Calculated properties

With r²SCAN, we obtain for ZrRh7 (Fm-3m) a modulus of rigidity of 136 GPa and a Young's modulus of 347 GPa.